formula & space group & system & theory & remark & defect formation energy [eV] \\
\hline
Pd$_4$ScBa$_2$Sb$_3$ & P$\bar{4}$m2 & $\mathrm{V_{Pd}}^{×}$ center (site 2 of 3), 30-atom cell, from the pure elements & optB88-vdW & doubtful: it includes the strain energy of another functional's geometry & 0.6 \\
HgCd$_2$S$_3$ & Cm & $\mathrm{V_{S}}^{×}$ center (site 4 of 6), 36-atom cell, from the pure elements & DFT (PBEsol) & - & 1.9 \\